* Al$_2$YBiO$_6$ [Cm]: r2SCAN meta-GGA m$_e$* 0.55 m₀
* Na$_5$HCl$_4$ [R$\bar{3}$m]: DFT (PBEsol) m$_e$* 0.40 m₀
* Cs$_2$LiAgTiTe$_4$ [P2]: DFT (PBEsol) m$_e$* 1.38 m₀
* Pb2Sn6Se5S3 [Cm]: rev-vdW-DF2 m$_e$* 0.21 m₀
* Hf2SSe3 [P21/m], sheet, 2 layers: HSE06+D3(BJ) (remark: doubtful) m$_e$* 0.38 m₀
* Ba$_2$LuScAu$_2$Te$_6$ [C2/m]: DFT (PBEsol) (remark: doubtful: the gap is so narrow that the bands may be inverted) m$_e$* 0.49 m₀
* Rb$_2$CaZn$_2$Se$_4$ [C2/m]: DFT-LDA m$_e$* 0.19 m₀
* ordered Ag$_2$CdSiSe$_{0.5}$S$_{0.5}$Te$_3$ [P1]: DFT (PBEsol) (remark: doubtful: the gap is so narrow that the bands may be inverted) m$_e$* 0.08 m₀
* CuAsO2 [P-1], sheet, 1 layer: r²SCAN+D3(BJ) m$_e$* 1.37 m₀
* MgCd4Te5 [R3m]: SG4 m$_e$* 0.08 m₀
* disodium peroxide [P6$_3$/mmc]: DFT (PBEsol) m$_e$* 0.72 m₀
* HfP$_2$O$_6$F$_2$ [P$\bar{3}$m1]: HSE12s m$_e$* 0.94 m₀
* KTl2Br3 [Immm]: DFT (PBEsol) (remark: doubtful) m$_e$* 0.53 m₀
* ordered Sr$_2$CaSn$_{0.5}$Ge$_{0.5}$Te$_4$ [C2/m]: DFT (PBEsol) (remark: doubtful) m$_e$* 0.39 m₀
* ordered Sn$_{0.5}$Ge$_{0.5}$SSe [P2$_1$/m], two-dimensional crystal, 3-layer slab: HISS (remark: doubtful) m$_e$* 0.31 m₀
* BeCd$_3$Te$_3$Se [R3m]: r2SCAN meta-GGA m$_e$* 0.13 m₀
* tellurium(VI) oxide [C2/m], two-dimensional crystal, 1-layer slab: HSE06+D3 m$_e$* 0.46 m₀
* ZrVO$_4$F [C2/m]: DFT (PBEsol) m$_e$* 1.60 m₀
* InAl$_4$BP$_6$ [Cm]: r²SCAN-L m$_e$* 0.28 m₀
* SnPb$_2$TeO$_4$Br$_2$ [Amm2]: DFT (PBEsol) m$_e$* 0.32 m₀
* Cs$_2$GeCl$_5$I [I4mm]: DFT (PBEsol) m$_e$* 0.46 m₀
* Na$_6$OTe$_2$ [P$\bar{3}$m1]: r2SCAN meta-GGA m$_e$* 0.24 m₀
* MgVO3 [Cmcm]: r2SCAN meta-GGA m$_e$* 2.34 m₀
* CdAl4As4S [Cm]: r2SCAN meta-GGA (remark: doubtful) m$_e$* 0.34 m₀